Simulation summary

Formula  Space group  Theory  Density of states N(E) averaged over approximately E_F ± 0.4 eV [states/eV per atom]
Nb-Cu-Sn compound NbCuSn  Pnma  WC  0.339